First-principles data

crystal; space group; case; functional; remark; formation energy per kink [meV]; estimated mean separation of thermally excited kinks (25 °C, independent-kink approximation) [nm]; estimated mean separation of thermally excited kinks (200 °C, independent-kink approximation) [nm]; estimated mean separation of thermally excited kinks (400 °C, independent-kink approximation) [nm]
Ni; Fm3̄m; kink in a close-packed, triangular-microfaceted step of type B bounding the (111) terrace, unreconstructed, from the vicinal (13 15 7) surface with kinks 8.6 Å apart and terraces 7.1 Å wide; GGA-PBEsol; the same calculation in r2SCAN+rVV10 missed its lab check; 225; 790; 31; 6.2